Simulation summary

Crystal, Space group, Case, Functional, Remark, Enthalpy of formation [eV per atom], expt.
Pb2GaVO6, Pmm2, -, RPBE, doubtful: it includes the strain energy of another functional's geometry, -1.62, -
Ca2CeWS6, P4/mmm, -, SevenNet-0 (machine-learned potential), -, -1.07, -
Ga6Al2TeSe7, P3m1, -, PBE+D3(BJ), -, -0.55, -
Mg2SSe, P3m1, -, DFT (PBEsol), -, -1.31, -
rhombohedral BaBiO3, -, -, DFT-LDA, doubtful: it includes the strain energy of another functional's geometry, -2.20, -
LuTaO4, P-4m2, -, LAK, doubtful: it includes the strain energy of another functional's geometry, -3.49, -
Ba2CuB6O12, R-3, -, DFT (PBEsol), -, -2.45, -
ZrTi3Si4, Pm, -, DFT (PBE), -, -0.79, -
Si3P4, Fd-3m, -, DFT (PBE), doubtful: it includes the strain energy of another functional's geometry, 0.00, -
In4TeSeS2, P3m1, -, SevenNet-l3i5+D3(BJ) (machine-learned potential), -, -0.47, -
Pb3Se2Te, C2/c, -, DFT (r2SCAN), -, -0.61, -
CoNiSnO4, Imma, -, PBE+U, -, -1.65, -
CuSnO2, -, sheet, DFT (PBEsol), -, -0.86, -
Na2Zr3Cl8, R3m, -, PET-MAD-S 1.6 (machine-learned potential), -, -1.91, -
CoAl3, Pm-3m, -, SCAN, doubtful: it includes the strain energy of another functional's geometry, -0.21, "CoAl3 (phase not stated): formation enthalpy -36.4 kcal/mol, or -0.395 eV/atom (298 K)"
TiWO5, Pmc2_1, -, DFT (PBEsol), -, -2.40, -
HfZr2N3, Immm, -, DFT (PBEsol), -, -1.98, -
LiBiNb2O6, P4/mmm, -, DFT (r2SCAN), -, -2.17, -
LaScO3, I4/mcm, -, DFT (PBE), -, -3.46, -
Cu2BiSbTe4, P21/m, -, PBE+D4, -, -0.09, -
RuCrCN, P6_3mc, -, MACE-MPA-0 (machine-learned potential), -, 0.03, -
TiSiO4, Cmmm, -, DFT (r2SCAN), -, -3.06, -
CoAgCu, P3m1, -, DFT (PBE), -, 0.29, -
NiCoIrAl3, P4mm, -, PET-OMat-S (machine-learned potential), -, -0.73, -